Computed values

In experiments on bulk Si3N4 (amorphous), the band gap is 5.0 eV (approximate value). the (0001) β-trisilicon tetranitride surface in P6₃/m, no. 176 (7.3 Å film) was studied in r2SCAN, where its calculated band gap equals 2.3 eV.